DFT results

gaseous Mo(C2H4)(CO)4, name: tetracarbonyl(ethylene)molybdenum; r2SCAN-D4//ωB97X-D3(BJ) (remark: not checked against measurements); VIE 8.09 eV; adiabatic ionization energy (AIE) 7.94 eV; EA (vertical) 1.21 eV; EA_ad 1.78 eV; VDE (anion) 2.15 eV
gaseous PbF, name: lead monofluoride; CCSD(T)//ωB97X-D3(BJ) (remark: not checked against measurements); VIE 7.57 eV; adiabatic ionization energy (AIE) 7.50 eV; EA (vertical) 0.88 eV; EA_ad 0.97 eV; VDE (anion) 1.03 eV